TiSn₂O₆ (P4₂/mnm, tetragonal), Cl at the O position (site 2 of 2), 1/24 substitution by r2SCAN+D3(BJ)-ATM -> substitution energy 3.79 eV
Pd3Ag2Sn (P2/m), Zn substituting for Pd (next to 6 Ag, 4 Pd and 2 Sn), 1 in 12 by DFT-PBEsol -> substitution energy 0.36 eV
Cs₂ScCl₅ (P4/mmm, tetragonal), I at the Cl position (6-fold site), 1/20 substitution by PET-OMat-S (machine-learned potential) -> substitution energy 1.67 eV
TaSiTe (P4/nmm, tetragonal), I at the Te position, 1/8 substitution by hybrid DFT (HSE06) (remark: doubtful: it includes the strain energy of another functional's geometry) -> substitution energy 0.82 eV
Hf₅Ge₃ (P6₃/mcm, hexagonal), vanadium at the Ge position, 1/12 substitution by PET-OMat-S (machine-learned potential) -> substitution energy 2.28 eV
In₂TeSe (R3̄m, rhombohedral), Cl at the Se position, 1/7 substitution by hybrid DFT (HSE06) (remark: doubtful: it includes the strain energy of another functional's geometry) -> substitution energy -0.11 eV
Al₇P₆As (Imm2, orthorhombic), Si at the Al position (site 1 of 4), 1/14 substitution by DFT (r2SCAN) -> substitution energy 2.13 eV
Ba₂IrO₄ (I4/mmm, tetragonal), Fe at the Ir position, 1/5 substitution by DFT (LDA) (remark: doubtful: it includes the strain energy of another functional's geometry) -> substitution energy -1.83 eV
MoPt2 (Cmcm), Pb substituting for Mo, 1 in 12 by DFT (LDA) (remark: doubtful: it includes the strain energy of another functional's geometry) -> substitution energy 2.43 eV
InGa₂As₃ (Pmm2, orthorhombic), Be at the Ga position (site 2 of 3), 1/8 substitution by DFT (LDA) (remark: doubtful: it includes the strain energy of another functional's geometry) -> substitution energy 0.65 eV
La₃In₅ (Cmcm, orthorhombic), Ge at the In position (site 3 of 3), 1/20 substitution by DFT-PBEsol -> substitution energy -0.50 eV
tetragonal perovskite strontium hafnate, Bi at the Hf position, 1/8 substitution by r2SCAN+rVV10 -> substitution energy 9.32 eV
Ti₈C₅ (R3̄m, rhombohedral), Al at the Ti position (3-fold site), 1/16 substitution by PET-OMat-S (machine-learned potential) -> substitution energy 0.84 eV
BaCaCu₂Si₂ (P3̄m1, trigonal), Al at the Si position, 1/8 substitution by MACE-MPA-0 (machine-learned potential) -> substitution energy 0.50 eV
Hf₃Zr₂CN₄ (C2/m, monoclinic), Pb at the Zr position, 1/6 substitution by DFT (LDA) (remark: doubtful: it includes the strain energy of another functional's geometry) -> substitution energy 7.42 eV
Y₅AgZn₂ (Fmmm, orthorhombic), Lu at the Y position (15-fold site), 1/20 substitution by hybrid DFT (HSE06) -> substitution energy 0.06 eV